Computed values

Task: estimate the DFT (r2SCAN) result for GdCo9Si2 (space group I41/amd).
Answer: Gd 5d partial density of states at the Fermi level per eV per Gd atom 0.49, Gd 4f partial density of states at the Fermi level per eV per Gd atom 0.022, Co 3d partial density of states at the Fermi level per eV per Co atom 0.70 and Si 3p partial density of states at the Fermi level per eV per Si atom 0.38

Task: estimate the r2SCAN+rVV10 result for RhSe (space group Cmcm).
Answer: Rh 4d partial density of states at the Fermi level per eV per Rh atom 0.94 and Se 4p partial density of states at the Fermi level per eV per Se atom 0.68

Task: estimate the DFT (r2SCAN) result for Zn₆Pd₃Sr₂ (space group P6̄2m).
Answer: modulus of rigidity (G) 21.1 GPa, E-modulus 56.8 GPa, Poisson ratio (ν) 0.35, crystal density 6.83 g/cm3, bulk modulus under hydrostatic loading 61.8 GPa and A^U 0.03

Q: What does hybrid DFT (HSE06) give for IrEuKH₆ (space group F4̄3m)?
A: The theoretical E_gap is 2.39 eV.